{"formula": "monoclinic Na₂AgAl₃O₆", "sg": "No. 12", "xc": "PBE0", "remark": "doubtful: it includes the strain energy of another functional's geometry", "mixing enthalpy with respect to R3̄m NaAlO₂ and R3̄m AgAlO₂ [meV/atom]": 27.42}